Computed values

Crystal & Symmetry & System & Functional & Result \\
\hline
TaNbCN & P$\bar{6}$m2 & (0001)-plane biaxial strain: -2% & LDA & electronic DOS in a window of about ±0.2 eV centered on the Fermi energy 0.467 states/eV per atom \\
scandium aluminate & R3c & at p = 6 GPa & PBEsol & lowest zone-centre optic mode frequency (negative when imaginary) 241.9 1/cm \\